First-principles data

Br4Cs2F2Ta [C2/m] by DFT-r2SCAN => density of electronic states g(E) within roughly 0.2 eV on either side of the Fermi level 0.523 states/eV per atom
Ni3Sb [I4/mmm] by HISS => density of electronic states g(E) within roughly 0.2 eV on either side of the Fermi level 0.265 states/eV per atom
HfSe2TaTe2 [Cm], freestanding sheet, layer count 2 by DFT (LDA) => density of electronic states g(E) within roughly 0.2 eV on either side of the Fermi level 0.454 states/eV per atom
Ta5WMo4 [P4/mmm] by DFT-PBEsol => density of electronic states g(E) within roughly 0.2 eV on either side of the Fermi level 0.670 states/eV per atom, G_Hill 86.99 GPa, Young's modulus (Voigt–Reuss–Hill average) 233.9 GPa, elastic stiffness coefficient c11 400.1 GPa, elastic stiffness coefficient c12 175.4 GPa, elastic stiffness coefficient c13 173.2 GPa
CaMnSb2 [P4/nmm], (100) face, 10.7 Å thick film by mBEEF (remark: not the ground state) => density of electronic states g(E) within roughly 0.2 eV on either side of the Fermi level 0.690 states/eV per atom, spin polarization P close to the Fermi level 1.82 %, largest single-site spin moment (m_max) 3.661 Bohr magnetons
AgAu3Sc2 [P4mm] by DFT-r2SCAN => density of electronic states g(E) within roughly 0.2 eV on either side of the Fermi level 0.347 states/eV per atom
Te [Pm-3m], (110) face, 8.9 Å thick film by DFT-HSE06 => density of electronic states g(E) within roughly 0.2 eV on either side of the Fermi level 0.741 states/eV per atom
TiPdP, (001) film, about 11 Å thick (on the ordered crystal's own axes), with Hf for the outermost Ti by optB86b-vdW => density of electronic states g(E) within roughly 0.2 eV on either side of the Fermi level 0.713 states/eV per atom